r2SCAN+rVV10 predicts that metavanadic acid in #19 has a formation energy of -2.06 eV per atom.
r2SCAN+U predicts that FeSb2O4 in #135 has a formation energy of -1.51 eV per atom.